First-principles data

| Formula | Functional | Remark | ΔE_form (ref. Mo(s), CH4(g), NH3(g), H2(g)) [eV] |
|---|---|---|---|
| Mo(N(CH3)2)2(NH2) adsorbed on Mo/N-terminated β-Mo2N(001) | optB88-vdW//rev-vdW-DF2 | the same calculation in rev-vdW-DF2 missed its lab check | 0.92 |